Calculated properties

Within sX-LDA, HRhS2 (Pmn21, no. 31) (-0.8% (010) biaxial strain) (remark: doubtful: the k-points may have missed a band edge, or a crossing of bands) is found to have a theoretical band gap of 1.4 eV.
Ti2NbMoS8 (Pmm2) (+2% uniaxial strain along [100]) was studied in r2SCAN+rVV10, where its D(E) averaged from about 0.4 eV below to about 0.4 eV above EF equals 0.390 states/eV per atom, its energy difference ΔE with respect to the unstrained lattice equals 3.593 meV atom⁻¹ and its uniaxial normal stress (compression negative) equals 3.151 GPa.
Ba2Al2P2O (I4/mmm, no. 139) (in the unit cell of Ba2Sc2P2O) was studied in DFT-HSE06, where its D(E) averaged from about 0.2 eV below to about 0.2 eV above EF equals 0.294 states/eV per atom.
Within mBEEF, gallium(III) selenide (Pnma, no. 62) (in the unit cell of Sb2Se3) is found to have a median photon energy hν for optical transitions of 4.785 eV.
CsCoS2 (Immm, no. 71) (-2.25% biaxial strain in (100), no Poisson relaxation) was studied in DFT-r2SCAN, where its D(E) averaged from about 0.2 eV below to about 0.2 eV above EF equals 0.389 states/eV per atom, its DOS spin polarization near EF equals 54.26 %, its maximum local spin moment equals 2.444 μB, its energy difference ΔE with respect to the unstrained lattice equals 3.730 meV atom⁻¹ and its avg. in-plane stress (+ = tension) equals -0.905 GPa.
Within EAM (force field), PdCo2Pt5Ni2 (P2/m, no. 10) is found to have a cell volume per atom of 13 A^3/atom.
Within PET-OMAD-S (machine-learned potential), CaMgMo2N6 (P1, no. 1) (+1% (010) biaxial strain) is found to have an energy difference ΔE with respect to the unstrained lattice of 1.259 meV atom⁻¹ and an avg. in-plane stress (+ = tension) of 1.296 GPa.
Ni2Al3 (P-3m1) (on the lattice of Rh2Al3) was studied in DFT-HSE06, where its D(E) averaged from about 0.2 eV below to about 0.2 eV above EF equals 0.223 states/eV per atom, its Hill shear modulus equals 72.11 GPa, its polycrystalline Young's modulus (Hill) equals 167.4 GPa, its C11 equals 176.3 GPa, its C12 equals 42.09 GPa and its C13 equals 29.53 GPa. In experiments on unstrained Ni2Al3 (P-3m1), the Young's modulus is 224 GPa.